inverse perovskite Sc₃InN was studied in r2SCAN, where its lowest optical vibration at Γ equals 154 cm⁻¹ and its highest vibration at Γ, without the longitudinal shift equals 476 cm⁻¹.

lithium strontium rhodium hydride (LiSr₂RhH₆) (space group #225) was studied in r2SCAN, where its formation energy equals -0.57 eV/atom.

Within r2SCAN, sodium lead bromide (NaPb₂Br₅) (space group #15) is found to have an electronic permittivity of 4.93.

scandium tantalum sulfide (ScTaS₄) (space group #10) was studied in r2SCAN, where its net magnetic moment equals 0.00 μB/atom.

Within HSE06+D3, AgGa₂SbTe₂ (space group #36) is found to have a net magnetic moment of 0.00 μB/atom.

Within r2SCAN, for the best-conducting or the mean polarisation, hafnium niobium boride (HfNbB₄) (space group #191) (remark: above a zero of ε1 at 2.56 eV that is too damped to count) is found to have an energy of the lowest plasmon for the best-conducting or the mean polarisation of 22.61 eV.

Within r2SCAN+rVV10, CrSeBr (space group #38) (remark: the magnetic order is undecided) is found to have a net magnetic moment of 0.00 μB/atom.

cubic double perovskite Sr₂GaTaO₆ was studied in DD-r2SCANH with spin-orbit coupling, where its excess of the least direct gap over the band gap by DD-r2SCANH equals 0.00 eV.